{"compound": "Si0.5Ge0.5(100)-(2×1) with the dangling bond of every dimer atom saturated by one Cl", "system": "Ru atom (bonded to 4 O) of intact adsorbed RuO4, coverage 0.82 per nm²", "method": "PBEsol ΔSCF on r²SCAN+rVV10 geometries", "remark": "its lab check passed, but had no case like this; one random arrangement of the alloy; its calibration, in a metal, may not carry over; at best metastable, as a reacted form is lower; a bond of the surface opens; less sure, as electrons probably drifted into a level that the hole pulls down; functionals disagree widely; less sure for a transition metal in a compound", "binding energy Eb of the ruthenium 3d5/2 level with respect to the vacuum level of the surface without adsorbates (calibrated to one measured line) [eV]": 289.10}
{"compound": "clean Ru(0001) surface", "system": "surface Ru atom (bonded to H and 9 Ru; level with the adsorbate-free surface's top heavy atom; one of 4 alike) beside intact adsorbed Hf(NEt2)4, coverage 0.63 per nm²", "method": "r²SCAN ΔSCF on r²SCAN+rVV10 geometries", "remark": "its lab check passed, but had no case like this", "Ru 3d5/2 binding energy (referenced to the Fermi level, calibrated to one measured line) [eV]": 279.67, "Ru 3d5/2 BE shift from the substrate signal [eV]": -0.32, "ΔBE_initial(Ru 3d5/2) vs. substrate peak [eV]": -0.28, "Ru 3d5/2 XPS shift due to final-state effects, measured from the substrate's own peak [eV]": -0.04}